First-principles data

Within MS0, PbGa2Te4 (Cccm) is found to have an average volume per atom of 32 A^3/atom.
Within DFT-PBEsol, LaCoCd5 (P4/mmm) is found to have a polycrystalline shear wave velocity of 1.484 km s⁻¹ and a Debye temperature (elastic) of 176.4 K.
Within hybrid DFT (HSE06), In2AlP2As (Cm) is found to have a calculated lowest direct band-gap energy E_dir of 1.628 eV.
Within SG4, Mg2PtO4 (Cmmm) is found to have an average volume per atom of 11 A^3/atom.
La2Cr2O3Se2 (I4/mmm) (on the lattice of La2Cr2O3S2) was studied in hybrid DFT (HSE06), where its max. atomic spin moment ms equals 3.267 μB.
Within hybrid DFT (HSE06), CaCdSi (F-43m) is found to have a calculated lowest direct band-gap energy E_dir of 1.331 eV.
Within revPBE0, ordered Mg0.25Hg0.75Te (P-43m) is found to have a calculated bandgap of 1.4 eV.
Within r²SCAN+D3(BJ), ZrTiS4Br4 (C2) is found to have an average volume per atom of 25 A^3/atom.
Within DFT-PBEsol, In2Ga3N5 (I-4m2) is found to have a softest optical mode frequency at q = 0 (negative if unstable) of 85.17 1/cm.
Within DFT (LDA), Au2Ag3In (P-6m2) is found to have a density of states within about 0.2 eV of the Fermi energy of 0.261 states/eV per atom.
Within MACE-MPA-0 (machine-learned potential), RuLiZn2 (P4/mmm) (remark: without LO-TO splitting) is found to have an ω_max(Γ) of 357 1/cm.
In2GaAlP4 (P3m1) (at 6 GPa) was studied in GAM, where its softest optical mode frequency at q = 0 (negative if unstable) equals 49.15 1/cm.